First-principles data

Task: estimate the DFT (r2SCAN) result for rhombohedral Hg2 Ni3 S2 (R3̄m, rhombohedral).
Answer: D_calc 9.17 g/cm^3, cohesion energy 3.26 eV atom⁻¹ and DOS at EF 0.431 per eV per atom

Task: estimate the DFT (r2SCAN) result for Ca2MoCu (Pmmn).
Answer: D_calc 3.69 g/cm^3, energy relative to competing phases 73 meV per atom, cohesion energy 3.41 eV atom⁻¹ and DOS at EF 0.77 per eV per atom

Q: What does r2SCAN+rVV10 give for monoclinic Au1 Ge1 Se3 (Pm, monoclinic)?
A: The D_calc is 6.38 g/cm^3, the energy relative to competing phases is 43 meV per atom and the cohesion energy is 3.37 eV atom⁻¹.

Task: estimate the DFT (PBEsol) result for FeCoAl2 (P4/mmm).
Answer: D_calc 6.16 g/cm^3, energy relative to competing phases 4 meV per atom and DOS at EF 0.76 per eV per atom

Task: estimate the DFT (r2SCAN) result for Sr5O3 (P4/nmm).
Answer: D_calc 3.63 g/cm^3, energy relative to competing phases 26 meV per atom, cohesion energy 4.39 eV atom⁻¹ and DOS at EF 0.21 per eV per atom

Task: estimate the DFT (r2SCAN) result for Ru2O5 (Pbam).
Answer: D_calc 5.84 g/cm^3, cohesion energy 4.78 eV atom⁻¹ and DOS at EF 0.142 per eV per atom

Q: What does DFT (r2SCAN) give for orthorhombic Bi3 Cs4 F15 O2 (Pmm2, orthorhombic)?
A: The D_calc is 3.89 g/cm^3, the energy relative to competing phases is 177 meV per atom and the cohesion energy is 3.46 eV atom⁻¹.

Q: What does DFT (r2SCAN) give for monoclinic Cs2 I5 K1 Li2 (C2/m, monoclinic)?
A: The D_calc is 3.79 g/cm^3, the energy relative to competing phases is 7 meV per atom and the cohesion energy is 2.77 eV atom⁻¹.

Task: estimate the DFT (r2SCAN) result for tetragonal O1 Zn2 (P4̄m2, tetragonal).
Answer: D_calc 6.40 g/cm^3, energy relative to competing phases 38 meV per atom, cohesion energy 2.98 eV atom⁻¹ and DOS at EF 0.08 per eV per atom

Task: estimate the r2SCAN+rVV10 result for hexagonal Pb3 Y5 (P6₃/mcm, hexagonal).
Answer: D_calc 7.62 g/cm^3, cohesion energy 4.64 eV atom⁻¹ and DOS at EF 0.505 per eV per atom

Q: What does r2SCAN+rVV10 give for MnAuNbS4 (P4/nmm)?
A: The D_calc is 5.87 g/cm^3, the energy relative to competing phases is 275 meV per atom, the cohesion energy is 4.38 eV atom⁻¹ and the DOS at EF is 0.36 per eV per atom.

Task: estimate the DFT (r2SCAN) result for monoclinic Cs2 Ni1 Se3 (C2/m, monoclinic) (spin-paired calculation).
Answer: D_calc 4.62 g/cm^3 and cohesion energy 3.16 eV atom⁻¹

Task: estimate the DFT (r2SCAN) result for scheelite-type ScVO₄ (I4₁/a, tetragonal).
Answer: D_calc 4.25 g/cm^3, energy relative to competing phases 24 meV per atom and cohesion energy 6.46 eV atom⁻¹
When ScVO4 (I41/amd) is measured, the density is 3600 kg/m³.

Task: estimate the r2SCAN+rVV10 result for orthorhombic Cu1 F5 Mg3 Sb1 (Pmn2₁, orthorhombic).
Answer: D_calc 4.53 g/cm^3, cohesion energy 4.57 eV atom⁻¹ and DOS at EF 0.044 per eV per atom

Task: estimate the r2SCAN+rVV10 result for trigonal Cs6 S1 Te2 (P3̄1m, trigonal).
Answer: D_calc 3.80 g/cm^3, energy relative to competing phases 154 meV per atom and cohesion energy 2.53 eV atom⁻¹

Q: What does r2SCAN+U give for trigonal F31 Fe9 (P3̄m1, trigonal)?
A: The D_calc is 3.44 g/cm^3 and the energy relative to competing phases is 50 meV per atom.

Task: estimate the DFT (r2SCAN) result for tetragonal Li1 Mn1 P1 (P4/nmm, tetragonal).
Answer: D_calc 3.14 g/cm^3 and cohesion energy 3.50 eV atom⁻¹
In the lab, it shows a density of 3.05 g/cm³ (Li1 Mn1 P1 type, measured density).

Task: estimate the DFT (r2SCAN) result for orthorhombic Al1 O5 Sc1 Ti1 (Pbca, orthorhombic).
Answer: D_calc 3.68 g/cm^3, energy relative to competing phases 26 meV per atom and cohesion energy 6.78 eV atom⁻¹

Task: estimate the DFT (r2SCAN) result for hexagonal C2 Hf3 Pt1 (P6₃/mmc, hexagonal).
Answer: D_calc 14.26 g/cm^3, energy relative to competing phases 114 meV per atom, cohesion energy 7.68 eV atom⁻¹ and DOS at EF 0.31 per eV per atom

Q: What does DFT (r2SCAN) give for tetragonal Fe1 Y1 (I4₁/amd, tetragonal)?
A: The D_calc is 5.43 g/cm^3, the energy relative to competing phases is 131 meV per atom, the cohesion energy is 4.27 eV atom⁻¹ and the DOS at EF is 0.72 per eV per atom.

Q: What does r2SCAN+U give for HfMoO4 (C2/m)?
A: The D_calc is 7.72 g/cm^3 and the energy relative to competing phases is 56 meV per atom.

Q: What does DFT (r2SCAN) give for rhombohedral Ag1 Bi2 Te4 (R3̄m, rhombohedral)?
A: The D_calc is 7.00 g/cm^3, the energy relative to competing phases is 27 meV per atom, the cohesion energy is 2.55 eV atom⁻¹ and the DOS at EF is 0.17 per eV per atom.

Q: What does DFT (r2SCAN) give for tetragonal Cu1 Sr1 Ti1 (I4/mmm, tetragonal)?
A: The D_calc is 4.01 g/cm^3, the energy relative to competing phases is 44 meV per atom, the cohesion energy is 3.51 eV atom⁻¹ and the DOS at EF is 0.56 per eV per atom.

Task: estimate the r2SCAN+U result for monoclinic Co1 Mo1 Ni2 O6 (Pc, monoclinic).
Answer: D_calc 5.45 g/cm^3 and energy relative to competing phases 66 meV per atom

Task: estimate the r2SCAN+rVV10 result for trigonal Bi2 Ga1 Ge1 (P3̄m1, trigonal).
Answer: D_calc 7.73 g/cm^3, energy relative to competing phases 60 meV per atom, cohesion energy 2.99 eV atom⁻¹ and DOS at EF 0.17 per eV per atom

Task: estimate the r2SCAN+U result for PdVF5 (P42/mnm).
Answer: D_calc 4.49 g/cm^3 and energy relative to competing phases 65 meV per atom

Task: estimate the DFT (r2SCAN) result for Li3CoH6 (C2/m).
Answer: D_calc 2.01 g/cm^3, energy relative to competing phases 25 meV per atom and cohesion energy 2.71 eV atom⁻¹

Task: estimate the DFT (r2SCAN) result for monoclinic Ca1 Mn1 N3 Nb1 (Cc, monoclinic).
Answer: D_calc 4.35 g/cm^3, energy relative to competing phases 20 meV per atom and cohesion energy 5.46 eV atom⁻¹

Task: estimate the r2SCAN+rVV10 result for triclinic Ge1 Sb2 Se7 (P1̄, triclinic).
Answer: D_calc 5.34 g/cm^3, energy relative to competing phases 64 meV per atom and cohesion energy 3.03 eV atom⁻¹

Task: estimate the DFT (r2SCAN) result for orthorhombic Ba2 Mg3 O5 (Immm, orthorhombic).
Answer: D_calc 4.82 g/cm^3, energy relative to competing phases 70 meV per atom and cohesion energy 5.16 eV atom⁻¹

Q: What does DFT (r2SCAN) give for Cu2NbO3 (P1)?
A: The D_calc is 5.62 g/cm^3, the energy relative to competing phases is 38 meV per atom, the cohesion energy is 5.57 eV atom⁻¹ and the DOS at EF is 0.05 per eV per atom.

Task: estimate the DFT (r2SCAN) result for orthorhombic As3 Ba1 La3 S1 (Cmcm, orthorhombic).
Answer: D_calc 5.52 g/cm^3, energy relative to competing phases 52 meV per atom and cohesion energy 5.11 eV atom⁻¹